Simulation summary

Compound, Symmetry, System, Functional, Enthalpy of solution of Li [eV], Enthalpy of solution of Li at saturation [eV], Li solute misfit volume ΔV [Å3]
TiFeGe2, Pbam, dilute solid solution of lithium, r²SCAN, -0.32, 0.29, -0.8
Ti2Si, I4/mcm, dilute solid solution of lithium, r²SCAN, 1.42, 1.42, 2.3
Hf2SnN MAX phase, -, dilute solid solution of lithium, r²SCAN, -0.45, 0.21, -2.2
WC-type ruthenium monoboride, -, dilute solid solution of lithium, r²SCAN, 1.37, 1.75, 3.1
Ta4C2N, R-3m, dilute solid solution of lithium, r²SCAN, -1.21, -0.41, -3.6
Fe3Ir4, I4/mmm, dilute solid solution of lithium, r²SCAN, -0.32, 0.39, -0.9
Co21Sn2B6, Fm-3m, dilute solid solution of lithium, r²SCAN, -0.20, 0.46, -0.5
Ti3N, R-3c, dilute solid solution of lithium, r²SCAN, 1.73, 1.73, -1.7
Ti4N5, I4/m, dilute solid solution of lithium, r²SCAN, -0.73, 1.34, 2.4
α-tungsten monoboride, -, dilute solid solution of lithium, r²SCAN, -0.49, -0.12, -2.6